When F on O's site next to Zr on Y's site in cubic Y2O3 [Ia-3] (charge -1, spin 1/2, on the Y site with 6 O at a mean 2.28 Å, about C1 symmetry) is calculated with PBEsol on HSE06 geometries, the total fluorine spin population is 0.01 electrons, the total oxygen spin population is 0.37 electrons, the total yttrium spin population is 0.61 electrons and the total zirconium spin population is 0.01 electrons.